Calculated properties

Li3OI (Pm-3m) by an optimally tuned hybrid (PBE-based, with a spin-orbit correction) => theoretical direct–fundamental bandgap difference (optimally tuned hybrid functional) 0.00 eV
3C-SiC:OV⁰ [cap: 3 × Sn, strain (%): (+0.8, +0.8, −1.5)] by ΔSCF r2SCAN => ZPL 0.9377 eV